Simulation summary

| Compound | Space group | System | Theory | Remark | Result |
|---|---|---|---|---|---|
| orthorhombic Cd2O4Sn | - | (100) plane strained biaxially by +1.2% | GW (G0W0 from r2SCAN) | - | calculated minimum direct band gap 1.658 eV |
| CInSc2 | No. 160 | - | r2SCAN meta-GGA | - | lowest optical-branch frequency at the BZ center (negative for an imaginary mode) 75.86 cm⁻¹ |
| Fr4Na4SeTe3 | No. 107 | - | r2SCAN meta-GGA | without LO-TO splitting | maximum zone-center phonon frequency (no LO-TO splitting) 185 cm⁻¹ |
| Ti2MoAl5 | Pmm2 | - | r2SCAN meta-GGA | - | formation energy -0.37 eV per atom |
| AuTa | No. 67 | under an applied pressure of 5 GPa | MACE-MPA-0 (machine-learned potential) | - | lowest optical-branch frequency at the BZ center (negative for an imaginary mode) 30.83 cm⁻¹ |
| AlIn3P4 | No. 160 | [11-20]–[0001] shear strain: +1.5% | DFT (PBEsol) | doubtful | mean electronic dielectric constant ε∞ 10.34; static refractive index n(0) averaged over directions 3.216 |
| Ca2CdO6S | No. 148 | - | r2SCAN meta-GGA | - | mh* (harmonic average over directions) 2.499 m₀ |
| GaSnSb | P-3m1 | - | DFT-LDA | - | C33 102.2 GPa; C44 27.07 GPa; ν_VRH 0.255; Vickers hardness (empirical model) 4.435 GPa; vL (polycrystal) 3.932 km/s; S-wave velocity of the polycrystalline material 2.256 km/s |
| Ti4W | No. 87 | - | HSE06 hybrid DFT | without LO-TO splitting | maximum zone-center phonon frequency (no LO-TO splitting) 286 cm⁻¹ |
| As2CdMgO8Sr | No. 146 | - | r2SCAN meta-GGA | - | average volume per atom 12.6 A^3/atom |
| EuLaPt2Zn2 | No. 164 | - | DFT (PBEsol) | - | density 10.64 g/cm³; ⟨dNN⟩ 2.742 Å; lattice constant a 4.403 Å; cell length c 7.548 Å; average nearest-neighbor distance at the 12-coordinate Eu site 3.149 Å |
| BeZnTe2 | R3m | +1.5% biaxial strain in the (0001) plane | r2SCAN meta-GGA | - | average lattice thermal conductivity at 300 K 20.23 W/(m K); phonon thermal conductivity perpendicular to the c-axis at 300 K 20.58 W/(m K); lattice contribution to the c-axis thermal conductivity at 300 K 19.54 W/(m K); mean κ_lat of the monoisotopic crystal at T = 300 K 21.90 W/(m K) |